{"compound": "Ge₂Al₂Te₅", "space_group": "P3̄m1", "system": "(0001)-plane biaxial strain: -2.4%", "method": "rev-vdW-DF2", "calculated E_gap [eV]": 0.0}
{"compound": "In2GaSb3", "space_group": "P3m1", "method": "PBE+D4", "calculated E_gap [eV]": 0.0}